First-principles data

Task: estimate the DFT (LDA) result for HfTiCo3GeSi3 (space group Pm) (remark: doubtful: it includes the strain energy of another functional's geometry).
Answer: energy relative to the composition-weighted average of Ti2Co3GeSi3 and Hf2Co3GeSi3 in their Amm2 forms -0.642 meV/atom

Task: estimate the PBE0@PBE result for neutral Se on the S site (SeS) (site 2 of 2) in ordered CdS0.5Se0.5 (space group P3m1) (32-atom supercell).
Answer: theoretical widest DOS gap near the Fermi level E_F 2.267 eV and theoretical energy gap between occupied and unoccupied states 2.267 eV

Q: What does DFT (r2SCAN) give for the ordered Sc0.6In0.4N(110) surface (space group I4/mmm) (4.6-Å-thick slab)?
A: The theoretical minimum direct band gap is 0.873 eV.

Task: estimate the DFT (r2SCAN) result for the (110) surface of B2 RuAl (space group Pm-3m) (4.2 Å film).
Answer: electron work function 4.7 eV